Computed values

| Crystal | Space group | Functional | Result |
|---|---|---|---|
| monoclinic Cl5CuPt | C2/c | r2SCAN+U+rVV10 | interband ε_2 at 0.5 eV 6.2; interband ε_2 at 0.75 eV 5.7; interband ε_2 at 1 eV 3.9; interband ε_2 at 1.25 eV 3.3; interband ε_2 at 1.5 eV 4.4; interband ε_2 at 2 eV 5.3 |
| monoclinic Ba2In3Pt2 | C2/m | r2SCAN | interband ε_2 at 0.5 eV 41; interband ε_2 at 0.75 eV 34; interband ε_2 at 1 eV 30; interband ε_2 at 1.25 eV 23; interband ε_2 at 1.5 eV 19; interband ε_2 at 2 eV 17 |
| tetragonal MnNiP2Sc | I-4m2 | r2SCAN | interband ε_2 at 3 eV 14; interband ε_2 at 5 eV 8.3 |
| orthorhombic Hf2InZn2 | Cmmm | r2SCAN | interband ε_2 at 0.5 eV 29; interband ε_2 at 0.75 eV 25; interband ε_2 at 1 eV 29; interband ε_2 at 1.25 eV 28; interband ε_2 at 1.5 eV 27; interband ε_2 at 2 eV 21 |